DFT results

Q: What does HSE06 give for orthorhombic W$_{2}$RuNi (Pmm2) (+1% uniaxial strain parallel to [001]) (remark: doubtful: the average over energy may be far from the value at the Fermi level itself, and can even change the other way)?
A: The average DOS within approximately ±0.2 eV of the Fermi level is 0.642 states/eV per atom.

Q: What does LDA give for rhombohedral SnCd$_{3}$SSe$_{3}$ (R3m) (constrained to the SnGe$_{3}$SSe$_{3}$ lattice)?
A: The average DOS within approximately ±0.2 eV of the Fermi level is 0.138 states/eV per atom.

Q: What does PBEsol give for infinite-layer CaCuO$_{2}$ (+1% uniaxial strain parallel to [100])?
A: The average DOS within approximately ±0.2 eV of the Fermi level is 0.177 states/eV per atom, the average v$_{F}$ is 6.669 10⁵ m/s, the strain energy is 0.865 meV atom⁻¹ and the uniaxial stress (tension positive) is 2.382 GPa.

Task: estimate the r²SCAN+SOC result for trigonal Ta$_{4}$W$_{5}$ (P-3m1).
Answer: average DOS within approximately ±0.2 eV of the Fermi level 0.644 states/eV per atom

Task: estimate the r2SCAN result for rhombohedral SrAg$_{2}$Al (R3m).
Answer: average DOS within approximately ±0.2 eV of the Fermi level 0.483 states/eV per atom, average v$_{F}$ 7.016 10⁵ m/s, intraband plasma frequency ω$_{p}$ (isotropic average) 5.665 eV, ab-plane unscreened plasma frequency 6.749 eV, c-axis Drude plasma frequency 2.278 eV and orientationally averaged ρλ figure of merit 13.32 10⁻¹⁶ Ω m²

Q: What does mBEEF give for Mg3Rh2PdIn3 (P-62m)?
A: The average DOS within approximately ±0.2 eV of the Fermi level is 0.415 states/eV per atom.

Task: estimate the LDA result for tetragonal Ta$_{5}$W (P4/mmm).
Answer: average DOS within approximately ±0.2 eV of the Fermi level 1.071 states/eV per atom

Task: estimate the HSE06 result for hexagonal YIr$_{3}$B$_{2}$ (P6/mmm).
Answer: average DOS within approximately ±0.2 eV of the Fermi level 0.217 states/eV per atom

Task: estimate the MN15-L result for orthorhombic TaVNi$_{6}$ (Cmmm) (+3% uniaxial strain parallel to [100]).
Answer: average DOS within approximately ±0.2 eV of the Fermi level 0.496 states/eV per atom

Task: estimate the PBEsol result for rhombohedral CuSc$_{2}$O (R3m).
Answer: average DOS within approximately ±0.2 eV of the Fermi level 0.788 states/eV per atom, average v$_{F}$ 2.329 10⁵ m/s, Hill shear modulus 45.44 GPa, polycrystalline Young's modulus (Hill) 120.8 GPa, single-crystal elastic constant C11 179.4 GPa and single-crystal elastic constant C12 86.85 GPa

Task: estimate the HSE12 result for cubic Sc$_{6}$Sn$_{2}$C (Fm-3m) (constrained to the Sc$_{6}$Sn$_{2}$O lattice).
Answer: average DOS within approximately ±0.2 eV of the Fermi level 0.767 states/eV per atom

Task: estimate the TM result for tetragonal MoMnAl (I4mm).
Answer: average DOS within approximately ±0.2 eV of the Fermi level 0.488 states/eV per atom and average v$_{F}$ 3.371 10⁵ m/s

Q: What does r2SCAN give for monoclinic CdBiP (C2) (constrained to the CdSbP lattice)?
A: The average DOS within approximately ±0.2 eV of the Fermi level is 0.024 states/eV per atom.

Q: What does HSE06 give for trigonal RbMoSeO$_{6}$ (P312) (+1% uniaxial strain parallel to [11-20]) (remark: doubtful: the k-mesh, or the interpolation on it, may be too coarse)?
A: The average DOS within approximately ±0.2 eV of the Fermi level is 0.154 states/eV per atom.

Q: What does HSE06 give for trigonal PdAuCuSn$_{2}$ (P3m1)?
A: The average DOS within approximately ±0.2 eV of the Fermi level is 0.255 states/eV per atom.

Q: What does rVV10 give for monoclinic Ni$_{4}$TeS$_{3}$ (Pm) (-0.75% uniaxial strain parallel to [100])?
A: The average DOS within approximately ±0.2 eV of the Fermi level is 0.791 states/eV per atom, the strain energy is 0.237 meV atom⁻¹ and the uniaxial stress (tension positive) is -0.588 GPa.

Task: estimate the PBEsol result for rhombohedral Sb$_{2}$Ga$_{2}$AlN$_{5}$ (R3m).
Answer: average DOS within approximately ±0.2 eV of the Fermi level 0.525 states/eV per atom

Task: estimate the PBEsol result for cubic WPt$_{3}$ (Pm-3m).
Answer: average DOS within approximately ±0.2 eV of the Fermi level 1.594 states/eV per atom, average v$_{F}$ 2.894 10⁵ m/s, intraband plasma frequency ω$_{p}$ (isotropic average) 5.553 eV and orientationally averaged ρλ figure of merit 5.441 10⁻¹⁶ Ω m²

Task: estimate the r²SCAN-L result for tetragonal VAu$_{4}$ (I4/mmm) ((001)-plane biaxial strain: +3%).
Answer: average DOS within approximately ±0.2 eV of the Fermi level 0.689 states/eV per atom, strain energy 9.450 meV atom⁻¹ and mean in-plane normal stress in the tension-positive convention 2.739 GPa

Q: What does r²SCAN+SOC give for monoclinic AuGeAs$_{2}$ (C2/m)?
A: The average DOS within approximately ±0.2 eV of the Fermi level is 0.310 states/eV per atom and the average v$_{F}$ is 9.105 10⁵ m/s.

Q: What does LDA give for tetragonal Al$_{3}$Zr (P4/mmm) (constrained to the Mg$_{3}$Zr lattice)?
A: The average DOS within approximately ±0.2 eV of the Fermi level is 0.806 states/eV per atom and the average v$_{F}$ is 4.118 10⁵ m/s.

Task: estimate the PBEsol result for tetragonal SrRhGa (P4/nmm) ((001)-plane biaxial strain: -1.5%).
Answer: average DOS within approximately ±0.2 eV of the Fermi level 0.354 states/eV per atom, strain energy 4.186 meV atom⁻¹ and mean in-plane normal stress in the tension-positive convention -1.791 GPa

Task: estimate the r2SCAN result for orthorhombic Zr$_{4}$CN$_{3}$ (Cmmm).
Answer: average DOS within approximately ±0.2 eV of the Fermi level 0.277 states/eV per atom, Hill shear modulus 167.0 GPa, polycrystalline Young's modulus (Hill) 411.2 GPa, Poisson's ratio (Voigt–Reuss–Hill average) 0.231, aggregate compressional wave velocity V$_{P}$ 8.226 km s⁻¹ and S-wave velocity of the polycrystalline material 4.866 km s⁻¹

Q: What does r²SCAN+SOC give for orthorhombic PbSi$_{3}$CGe$_{3}$ (Pmm2) ((100)-plane biaxial strain: +3.6%)?
A: The average DOS within approximately ±0.2 eV of the Fermi level is 0.026 states/eV per atom.

Task: estimate the OFR2 result for fluorite-type PtSn$_{2}$ (Fm-3m) ((111)-plane biaxial strain: -1%).
Answer: average DOS within approximately ±0.2 eV of the Fermi level 0.336 states/eV per atom, average v$_{F}$ 8.699 10⁵ m/s, strain energy 1.715 meV atom⁻¹ and mean in-plane normal stress in the tension-positive convention -0.981 GPa

Q: What does LDA give for tetragonal Hf$_{2}$TiC$_{3}$ (I4/mmm)?
A: The average DOS within approximately ±0.2 eV of the Fermi level is 0.142 states/eV per atom.

Q: What does PBEsol give for rhombohedral Cu$_{5}$S$_{4}$Te (R3m)?
A: The average DOS within approximately ±0.2 eV of the Fermi level is 0.755 states/eV per atom.

Q: What does LDA give for orthorhombic NbPt (Pmma)?
A: The average DOS within approximately ±0.2 eV of the Fermi level is 0.826 states/eV per atom and the average v$_{F}$ is 4.181 10⁵ m/s.

Task: estimate the r²SCAN+D3(BJ) result for monoclinic ZrTiAs$_{2}$O (C2/m).
Answer: average DOS within approximately ±0.2 eV of the Fermi level 0.190 states/eV per atom

Q: What does optB88-vdW give for tetragonal V$_{3}$Mo$_{5}$ (P4/mmm) (P = 8 GPa) (remark: doubtful: the average over energy may be far from the value at the Fermi level itself, and can even change the other way)?
A: The average DOS within approximately ±0.2 eV of the Fermi level is 0.556 states/eV per atom.

Task: estimate the r2SCAN result for Nb5As2P3 (P-6m2).
Answer: average DOS within approximately ±0.2 eV of the Fermi level 0.210 states/eV per atom

Q: What does GW (G₀W₀@PBE) give for fluorite-type NiSi$_{2}$?
A: The average DOS within approximately ±0.2 eV of the Fermi level is 0.290 states/eV per atom and the average v$_{F}$ is 4.903 10⁵ m/s.